α-cristobalite SiO2(101) with 4.9 single silanols per nm², reaction O-HfCl3* + OH → O-HfCl2(OH)* + Cl (ligand's substitution by a radical; following O-H* + HfCl4 → O-HfCl3* + HCl; the grafted Hf is bonded to one O and one OH of the surface), 1.63 nm² cell
functional: r2SCAN+rVV10
remark: not checked against measurements; a lower path may exist; an electron probably moves on adsorption; the saddle may be that of another motion; the surface has already gained unpaired spins
activation barrier (from the adsorbed state): 0.60 eV
overall barrier (largest rise from any state to a later one, desorption included): 0.96 eV

Si(100)-(2×1), with one H on each dimer atom, reaction Si-H* + AlEt3 → Si-AlEt2* + C2H6 (ligand exchange on a hydrogen-ended surface), 1.18 nm² cell
functional: ωB97M-V//r2SCAN+rVV10 with a CCSD(T) cluster correction
remark: not checked against measurements
activation barrier (from the adsorbed state): 1.08 eV
transition-state energy (relative to the separated reactants): 0.30 eV
reverse barrier (from the adsorbed products): 1.55 eV
overall barrier (largest rise from any state to a later one, desorption included): 1.08 eV

β-Si3N4(0001) surface terminated with 6.0 F and 6.0 NH per nm², etch step (*N)SiF3 + *Si-F → *N-*Si + SiF4(g), where the two that stay were already bonded before the step (SiF4 leaving, with a neighbour's F; once the site has reacted with 2 HF), 1.50 nm² surface cell
functional: r2SCAN+rVV10
remark: this method missed its lab check on barriers; a higher saddle may lie on the way; the saddle covers only part of the step
activation barrier: 2.74 eV
overall barrier (largest rise from any state to a later one, desorption included): 3.19 eV